First-principles data

monoclinic NbAs2(001)/trigonal CaO2H2(0001) interface by r²SCAN+rVV10 with HSE06 band edges (remark: this method failed a lab check: a barrier's change between two metals on one substrate) -> E_c − E_F at the interface 0.935 eV, E_F − E_v at the interface 5.21 eV
amorphous MgZrO3–4H-SiC interface by r²SCAN with hybrid band edges (remark: a learned potential made the glass; this method failed a lab check: barrier for electrons) -> conduction band offset (CBO, barrier for electrons) 0.453 eV
hexagonal Nb2AlC(0001)/hexagonal AlN(11-20) interface, coincidence cell 3 by r²SCAN+rVV10 with HSE06 band edges (remark: this method failed a lab check: a barrier's change between two metals on one substrate) -> E_c − E_F at the interface 2.31 eV, E_F − E_v at the interface 3.33 eV
single-layer WS2/Pt(111) by r²SCAN+rVV10 with HSE06 band edges (remark: this method failed a lab check: a barrier's change between two contacts, against spectra) -> E_c − E_F at the interface 1.06 eV, E_F − E_v at the interface 1.00 eV
YAlO3(010)–V(110) interface by r²SCAN+rVV10 with HSE06 band edges -> E_c − E_F at the interface 2.67 eV
NiGa on InAs(001) by r²SCAN with HSE06 band edges (remark: this method failed a lab check: a barrier's change between two contacts on one III–V crystal; this method failed a lab check: a barrier's change between two nitrides or other such compounds on Si or Ge) -> E_c − E_F at the interface -0.122 eV, E_F − E_v at the interface 0.372 eV
α-W(100)/B1 LiF(100) interface by r²SCAN+rVV10 with HSE06 band edges (remark: this method failed a lab check: a barrier's change between two metals on one substrate) -> E_c − E_F at the interface 4.39 eV, E_F − E_v at the interface 7.46 eV
hexagonal Hf(10-11)/B1 MgO(100) interface by r²SCAN+rVV10 with HSE06 band edges (remark: this method failed a lab check: a barrier's change between two metals on one substrate) -> E_c − E_F at the interface 2.13 eV, E_F − E_v at the interface 4.56 eV
H-phase Ti2AlN(10-10)/tetragonal GeO2(100) interface by r²SCAN+rVV10 with HSE06 band edges (remark: this method failed a lab check: a barrier's change between two metals on one substrate) -> E_c − E_F at the interface -0.134 eV, E_F − E_v at the interface 3.88 eV
face-centered cubic Au(111)/rhombohedral LiRhO2(0001) interface by r²SCAN+rVV10 with HSE06 band edges (remark: this method failed a lab check: a barrier's change between two metals on one substrate) -> E_c − E_F at the interface 2.21 eV, E_F − E_v at the interface 1.17 eV
Ta5Si3/Ge(100) stack by r²SCAN with HSE06 band edges -> E_c − E_F at the interface 0.579 eV, E_F − E_v at the interface 0.0741 eV
single-layer HfSe2/Ta(111) by r²SCAN+rVV10 with HSE06 band edges (remark: this method failed a lab check: a barrier's change between two contacts, against spectra) -> E_c − E_F at the interface 0.259 eV, E_F − E_v at the interface 0.877 eV
tetragonal MoB(001)/tetragonal AlInP2(100) [zincblende (110)] interface by r²SCAN+rVV10 with HSE06 band edges (remark: this method failed a lab check: a barrier's change between two metals on one substrate) -> E_c − E_F at the interface 0.838 eV, E_F − E_v at the interface 1.35 eV
cubic Ir(100)/cubic BaZrO3(100) interface by r²SCAN+rVV10 with HSE06 band edges (remark: this method failed a lab check: a barrier's change between two metals on one substrate) -> E_c − E_F at the interface 1.27 eV, E_F − E_v at the interface 3.41 eV
Fm-3m TiN(100) on Fm-3m BaF2(111), fit 3 by r²SCAN+rVV10 with HSE06 band edges (remark: this method failed a lab check: a barrier's change between two metals on one substrate) -> E_c − E_F at the interface 1.47 eV, E_F − E_v at the interface 7.37 eV
cubic ErSb(100)/hexagonal CdS(10-10) interface by r²SCAN+rVV10 with HSE06 band edges (remark: this method failed a lab check: a barrier's change between two metals on one substrate; 4f levels left out) -> E_c − E_F at the interface 0.257 eV, E_F − E_v at the interface 1.93 eV
Al(111) on MgF2(101) (rutile structure) by r²SCAN+rVV10 with HSE06 band edges -> E_c − E_F at the interface 2.53 eV
single-layer SnO/ZrN(100) by r²SCAN+rVV10 with HSE06 band edges (remark: this method failed a lab check: a barrier's change between two contacts, against spectra) -> E_c − E_F at the interface 1.05 eV, E_F − E_v at the interface 2.94 eV
cubic TmAu(110)/tetragonal SnO2(110) interface by r²SCAN+rVV10 with HSE06 band edges (remark: this method failed a lab check: a barrier's change between two metals on one substrate; 4f levels left out) -> E_c − E_F at the interface -0.520 eV, E_F − E_v at the interface 3.37 eV
B2 PrCd(110)/orthorhombic Sb2S3(100) interface by r²SCAN+rVV10 with HSE06 band edges (remark: this method failed a lab check: a barrier's change between two metals on one substrate; 4f levels left out) -> E_c − E_F at the interface 0.324 eV, E_F − E_v at the interface 1.46 eV
Fm-3m TiN(100) on Fm-3m NaCl(100) by r²SCAN+rVV10 with HSE06 band edges (remark: this method failed a lab check: a barrier's change between two metals on one substrate) -> E_c − E_F at the interface 1.78 eV, E_F − E_v at the interface 4.91 eV
P21/c MoO2(010) on Fm-3m SrTe(100) by r²SCAN+rVV10 with HSE06 band edges (remark: this method failed a lab check: a barrier's change between two metals on one substrate) -> E_c − E_F at the interface 1.82 eV, E_F − E_v at the interface 0.378 eV
α-W(111)/hexagonal BN(0001) interface by r²SCAN+rVV10 with HSE06 band edges (remark: this method failed a lab check: a barrier's change between two metals on one substrate) -> E_c − E_F at the interface 2.23 eV, E_F − E_v at the interface 3.29 eV
cubic ScSe(100)/B1 KF(100) interface by r²SCAN+rVV10 with HSE06 band edges (remark: this method failed a lab check: a barrier's change between two metals on one substrate) -> E_c − E_F at the interface 0.338 eV, E_F − E_v at the interface 8.06 eV
single-layer PtSe2/Co(0001) by r²SCAN+rVV10 with HSE06 band edges (remark: this method failed a lab check: a barrier's change between two contacts, against spectra) -> E_c − E_F at the interface 1.06 eV, E_F − E_v at the interface 0.684 eV
Pt on CdSe(10-10) by r²SCAN with HSE06 band edges (remark: this method failed a lab check: a barrier's change between two contacts on one III–V crystal; this method failed a lab check: a barrier's change between two nitrides or other such compounds on Si or Ge) -> E_c − E_F at the interface 0.150 eV, E_F − E_v at the interface 1.26 eV; vs expt.: Pt on CdSe: Schottky barrier for electrons 0.37 eV (298 K, vacuum-cleaved surface, photoresponse)
fcc Cu(100)/antiferroelectric PbZrO3(001) interface by r²SCAN+rVV10 with HSE06 band edges (remark: this method failed a lab check: a barrier's change between two metals on one substrate) -> E_c − E_F at the interface 0.777 eV, E_F − E_v at the interface 2.76 eV
hexagonal TaB2(10-11)/B1 MgO(100) interface by r²SCAN+rVV10 with HSE06 band edges (remark: this method failed a lab check: a barrier's change between two metals on one substrate) -> E_c − E_F at the interface 3.14 eV, E_F − E_v at the interface 3.56 eV
fcc Ni(100)/cubic NaCl(100) interface by r²SCAN+rVV10 with HSE06 band edges (remark: this method failed a lab check: a barrier's change between two metals on one substrate) -> E_c − E_F at the interface 2.07 eV, E_F − E_v at the interface 4.62 eV
single-layer WS2/Rh(110) by r²SCAN+rVV10 with HSE06 band edges (remark: this method failed a lab check: a barrier's change between two contacts, against spectra) -> E_c − E_F at the interface 0.925 eV, E_F − E_v at the interface 1.14 eV
Fm-3m Au(111) on Fm-3m K2O(111) by r²SCAN+rVV10 with HSE06 band edges (remark: this method failed a lab check: a barrier's change between two metals on one substrate) -> E_c − E_F at the interface 2.57 eV, E_F − E_v at the interface 0.644 eV
orthorhombic SrSn(111)/cubic NaF(100) interface by r²SCAN+rVV10 with HSE06 band edges (remark: this method failed a lab check: a barrier's change between two metals on one substrate) -> E_c − E_F at the interface 2.50 eV, E_F − E_v at the interface 6.34 eV